Calculated properties

Crystal & Space group & System & Functional & Remark & Result \\
\hline
SiWO5 & I4mm & 3 GPa & GGA-PBE & doubtful & hole conductivity effective mass (directional harmonic mean) 1.382 mₑ \\
Al2Ga2InAs5 & Cm & +1% (001) biaxial strain & GGA-PBE & - & hole conductivity effective mass (directional harmonic mean) 0.093 mₑ; energy relative to the unstrained structure 1.646 meV per atom; mean in-plane stress (negative in compression) 1.096 GPa \\
Nb2TaK3O9 & P4mm & shear strain of +3% between the [110] and [001] directions & GGA-PBEsol & doubtful: the cells may differ in a second way, such as a distortion that only some of them made, so their differences needn't come from the stated change & hole conductivity effective mass (directional harmonic mean) 1.633 mₑ; energy relative to the unstrained structure 2.031 meV per atom \\
Tl2TeCl6 & Fm-3m & +2% uniaxial strain along [001] & GLLB-SC & - & hole conductivity effective mass (directional harmonic mean) 2.483 mₑ \\
SnGe2SiO8 & C2/m & - & r²SCAN+rVV10 & - & hole conductivity effective mass (directional harmonic mean) 1.383 mₑ \\
InYN2 & R-3m & - & r²SCAN & - & hole conductivity effective mass (directional harmonic mean) 0.655 mₑ \\
β-tridymite SiO2 & P63/mmc & shear strain of +4.5% between the [1-100] and [11-20] directions & revPBE+D3(BJ) & doubtful & hole conductivity effective mass (directional harmonic mean) 1.520 mₑ \\
Al2GaIn2P5 & Cm & - & PBE+D3(BJ) & - & hole conductivity effective mass (directional harmonic mean) 0.253 mₑ \\
Sc2GaAl2Sb5 & Cm & Cm order with 50% unlike pairs & LDA & - & hole conductivity effective mass (directional harmonic mean) 0.392 mₑ \\
M'-YTaO4 & P2/c & -2.25% biaxial strain in the (001) plane, other dimensions held & GGA-PBE & - & hole conductivity effective mass (directional harmonic mean) 1.843 mₑ; energy relative to the unstrained structure 13.99 meV per atom; mean in-plane stress (negative in compression) -8.408 GPa \\
TaLaSn2O6 & C2/m & - & revPBE & doubtful & hole conductivity effective mass (directional harmonic mean) 1.051 mₑ \\
ordered Ga0.5Al0.5P & P3m1 & - & r²SCAN & - & hole conductivity effective mass (directional harmonic mean) 0.325 mₑ \\